| Formula | Space group | Case | Method | Result |
|---|---|---|---|---|
| dizirconium carbide (Zr₂C) | P3̄m1, trigonal | - | r2SCAN | volumetric mass density 6.16 g/cm^3; cohesive energy per atom 7.02 eV atom⁻¹ |
| RbNa2BaH5 | Amm2 | element: H, temperature: 600, vacancies: 2 | PET-MAD corrected by r²SCAN, by classical dynamics | log₁₀ D*(H) (value or upper bound, 600 K, 2% H vacancies, MD with a DFT-corrected MLIP) -5.39 cm²/s; log₁₀ of the 600 K H ionic conductivity σ (H vacancy fraction 2%, may be an upper limit) -0.21 log₁₀ of S/cm; activation energy of hydrogen self-diffusion with 2% vacancies on the hydrogen sublattice from molecular dynamics with a DFT-corrected interatomic potential 0.36 eV |